Simulation summary

[r2SCAN+rVV10] orthorhombic CrB4(100) deposited on hexagonal AlN(10-10) (remark: this method failed a lab check: work of separation): work of separation = 3.15 J/m²